First-principles data

compound, case, method, remark, result
MoF6(a) → MoF5(a) + F(a) on the Mo(111) facet, -, RPBE//rev-vdW-DF2, this method puts whole depositions too far uphill, ΔE of reaction with adsorbates at infinite separation -1.73 eV
reaction RuO(chd)* → Ru(chd)* + O* on Ru(0001), "chd: 1,3-cyclohexadiene", rev-vdW-DF2, this method puts whole depositions too far uphill, ΔE of reaction with adsorbates at infinite separation -0.20 eV
the reaction cyclo[CH(Si)CHCHCHCH]* → (Cp)* + Si* on Si-terminated Mo3Si(110), -, optB88-vdW//rev-vdW-DF2, not checked against measurements, ΔE of reaction with adsorbates at infinite separation -0.33 eV
reaction Ni(tmeda)Cl2* + SiH3* → Ni(tmeda)Cl* + SiH3Cl* on Ni/Si-terminated NiSi(111), tmeda: tetramethylethylenediamine, r2SCAN+rVV10//rev-vdW-DF2, this method puts whole depositions too far uphill, ΔE of reaction with adsorbates at infinite separation -0.47 eV
dissociation of adsorbed Al(CH2CHCH2)Cl into adsorbed Al(CH2CHCH2) and Cl on the Al/Co-terminated CoAl(110) surface, -, optB88-vdW//rev-vdW-DF2, this method puts whole depositions too far uphill, ΔE of reaction with adsorbates at infinite separation 0.19 eV
a-Si3N4 surface model with 4.3 NH2 sites and 4.3 NH sites per nm², "etch step (*N)3Si(NH2) + HF(g) + NH3(g) → (*N)2SiF(NH2) + *NH + NH3(g) (HF breaking the Si-N back bond, with NH3 as the proton's relay), surface Si with pre-reaction bonds to N of 1.72, 1.75, 1.77 and 1.77 Å, of which the 1.77 Å one breaks, lateral cell area 1.16 nm²", RPBE//r2SCAN+rVV10, "not checked against measurements; its edge-sharing tetrahedra may be unusually reactive; one patch of a glass that a learned potential made; one site of one small amorphous model; the surface is metastable, as it has a lower form", overall reaction energy (isolated reactants to isolated products) -0.61 eV; relative energy of the adsorbed product state (separated reactants = 0) -0.65 eV; energy required to desorb the volatile reaction product 0.04 eV
cyclo[CH(SiH3)CHCHCHCH]* + * → cyclo[CH(SiH2)CHCHCHCH]* + H* on CoSi(100) (Co/Si-terminated), -, RPBE//rev-vdW-DF2, not checked against measurements, ΔE of reaction with adsorbates at infinite separation -0.44 eV
dissociation of adsorbed CHCC into CCC* and H* on Si-terminated TaSi2(10-12), -, rev-vdW-DF2, not checked against measurements; the surface itself rearranges, ΔE of reaction with adsorbates at infinite separation 0.33 eV
amorphous SiO2 with 4.1 OH/nm², "reaction [C6H4N3]* + RuO4 → [C6H4N3]O2RuO2* at a full inhibitor layer of benzotriazole (bound by benzotriazole + OH* → C6H4N3* + H2O; 2.1 per nm²), less one molecule per cell,, supercell area of 1.45 nm²", rev-vdW-DF2//r2SCAN+rVV10, not checked against measurements; one patch of a glass that a learned potential made; the reference layer relaxed to a lower form; the slab has a lower form, E(adsorbed products) − E(separated reactants) -0.63 eV
the reaction Al(N(CH3)2)I* → Al(N(CH3)2)* + I* on Al/Sc-terminated Al3Sc(111), -, rev-vdW-DF2, this method puts whole depositions too far uphill, ΔE of reaction with adsorbates at infinite separation 0.12 eV
CF3C(O)O(a) → CF2C(O)O(a) + F(a) on the Ir(111) facet, -, r2SCAN+rVV10//rev-vdW-DF2, not checked against measurements, ΔE of reaction with adsorbates at infinite separation 0.33 eV
reaction Rh(EtCp)(chd)* + O* → Rh(EtCp)* + cyclo[CH(O)CHCH2CH2CHCH]* on Rh(211), "chd: 1,3-cyclohexadiene", RPBE//rev-vdW-DF2, this method puts whole depositions too far uphill, ΔE of reaction with adsorbates at infinite separation -0.58 eV
α-AlF3(01-12) with one added AlF3 unit, "ligand transfer F* + BCl3 → Cl* + BFCl2, which hands Cl to the added Al atom (originally bonded to 5 F; already with 2 Cl in place of as many F), 1.92 nm² cell", HSE06-D3(BJ)//r2SCAN+rVV10, not checked against measurements; other bonds change too, "reaction energy with products still adsorbed, relative to the separated reactants 0.02 eV"
MoOCl(ad) → MoO(ad) + Cl(ad) on β-Mo2N(001) (Mo/N-terminated), -, RPBE//rev-vdW-DF2, this method puts whole depositions too far uphill, ΔE of reaction with adsorbates at infinite separation 1.00 eV
slab of Si(111) whose top-layer atoms are each capped with one H, "etch step (*Si)3Si• + SF4(g) → (*Si)3SiF + SF3(g) (the dangling bond taking F from SF4), in-plane cell area of 1.15 nm²", HSE06-D3(BJ)//r2SCAN+rVV10 with a CCSD(T) cluster correction, not checked against measurements; its electronic state is in doubt, relative energy of the adsorbed product state (separated reactants = 0) -1.92 eV
carbon-doped oxide (SiCOH) with two CH3 for every three Si (amorphous Si27C18O45H54 model), "reaction Si-O + HCl → Si-Cl + H-O of one molecule with one Si-O bond, scission of a representative 1.62 Å bond, with 3 O and 1 C around the attacked silicon and 2 Si subtending 150° at the leaving oxygen", r2SCAN on r2SCAN+rVV10 geometries, the same calculation in r2SCAN+rVV10 missed its lab check on reaction energies; the glass is a bond-switching model, "energy change on reaction, starting from the free gas and the gas-free glass (negative when favoured) 0.74 eV"
elementary step CoH(PF3)3* + * → CoH(PF3)2* + PF3* on Si-terminated CoSi2(111), -, optB88-vdW//rev-vdW-DF2, this method puts whole depositions too far uphill, ΔE of reaction with adsorbates at infinite separation -0.73 eV
"hydroxylated monoclinic HfO2(-111), with 2.3 terminal OH and 2.3 bridging OH per nm²", "reaction O-H* + GaEt3 → O-GaEt2* + C2H6 (first ligand exchange), 1.31 nm² cell", RPBE//r2SCAN+rVV10, not checked against measurements; other bonds change too, "reaction energy ΔE, separated reactants → separated products -1.33 eV; energy change from separated reactants to products still adsorbed on the surface -0.29 eV"
"CH2* dissociation to CH* + H* on Si-terminated RhSi(011), a MnP-type structure indexed with b < a < c", -, optB88-vdW//rev-vdW-DF2, not checked against measurements, ΔE of reaction with adsorbates at infinite separation 0.81 eV
the reaction Ir(PF3)* → Ir* + PF3* on Si-terminated IrSi(011) (axes b < a < c), -, r2SCAN+rVV10//rev-vdW-DF2, this method puts whole depositions too far uphill, ΔE of reaction with adsorbates at infinite separation 1.00 eV
H/Si(001)-(2×1) with one subsurface Ge atom under the active site, "reaction SiH2(g) + H* → SiH3* (insertion in a surface bond) at a surface Si atom, surface supercell of 2.36 nm²", RPBE//r2SCAN+rVV10, not checked against measurements; a structure isn't fully relaxed, "energy of reaction, from isolated reactants to product -2.48 eV"
dissociation of adsorbed Nb(CH3)2Cl into Nb(CH3)2* and Cl* on Si-terminated NbSi2(10-12), -, rev-vdW-DF2, this method puts whole depositions too far uphill; the surface itself rearranges; a bond is so stretched that an adsorbate may be little more than its pieces, ΔE of reaction with adsorbates at infinite separation 0.00 eV
"amorphous Si2N2O (1.7 NH2/nm², 3.4 OH/nm², 3.4 NH/nm²)", "reaction O-H* + Si2H6 → O-SiH2(SiH3)* + H2, supercell area of 1.18 nm²", rev-vdW-DF2//r2SCAN+rVV10, not checked against measurements; its edge-sharing tetrahedra may be unusually reactive; one patch of a glass that a learned potential made; the slab has a lower form, "E(adsorbed products) − E(separated reactants) -0.90 eV; overall reaction energy, separated reactants to separated products -0.97 eV"
surface decomposition of AlH2I* to AlHI* + H* on the Al termination of θ-CuAl2(001), -, rev-vdW-DF2, this method puts whole depositions too far uphill, ΔE of reaction with adsorbates at infinite separation 0.17 eV
clean (110) facet of W, "reaction MoCl5 → MoCl4* + Cl* at a full inhibitor layer of pyrrole (bound by pyrrole → C4H4N* + ½ H2; 4.7 per nm²), less one molecule per cell,, supercell area of 1.48 nm²", optB88-vdW//r2SCAN+rVV10, not checked against measurements, E(adsorbed products) − E(separated reactants) -1.95 eV
bare TiSi2 (C54) (001), "reaction Ru(acac)2(CO)2 → C12H13O6Ru* + H* (by C-H scission; Ru(acac)2(CO)2 = bis(acetylacetonato)dicarbonylruthenium), supercell area of 1.57 nm²", RPBE//r2SCAN+rVV10, not checked against measurements; the slab has a lower form, E(adsorbed products) − E(separated reactants) 0.53 eV
reaction Mo((CH3)3CN)2(N(CH3)2)2* → Mo((CH3)3CN)2(CH3NCH2)(N(CH3)2)* + H* on Si-terminated hexagonal MoSi2(10-11), -, rev-vdW-DF2, this method puts whole depositions too far uphill, ΔE of reaction with adsorbates at infinite separation -0.60 eV
*Al(CH3CH(CH2)CH3)2 + *TiCl4 → *Al(CH3CH(CH2)CH3)2Cl + *TiCl3 step over the Al-terminated γ-TiAl (110) facet, -, RPBE//rev-vdW-DF2, this method puts whole depositions too far uphill; may include the slab's own magnetism, ΔE of reaction with adsorbates at infinite separation 0.24 eV
decomposition of surface-bound Co(CH3N(CH3)CH2CHN(CH3)CH3) to adsorbed Co and adsorbed CH3N(CH3)CH2CHN(CH3)CH3 on cobalt (0001), -, RPBE//rev-vdW-DF2, this method puts whole depositions too far uphill, ΔE of reaction with adsorbates at infinite separation 0.36 eV
the reaction TiCpCl3* + Al(CH3)3* → Al(CH3)3Cl* + TiCpCl2* on Al-terminated Al3Ti(110), -, r2SCAN+rVV10//rev-vdW-DF2, this method puts whole depositions too far uphill; may include the slab's own magnetism, ΔE of reaction with adsorbates at infinite separation -0.50 eV
ring scission of cyclo[CCCCHCH]* giving the open chain CCHCHCC* on Al-terminated RuAl(100), -, RPBE//rev-vdW-DF2, not checked against measurements, ΔE of reaction with adsorbates at infinite separation 0.66 eV
reaction TiBr* + H* → Ti* + HBr* on Si-terminated TiSi(210) (axes b < c < a), -, RPBE//rev-vdW-DF2, this method puts whole depositions too far uphill, ΔE of reaction with adsorbates at infinite separation 2.21 eV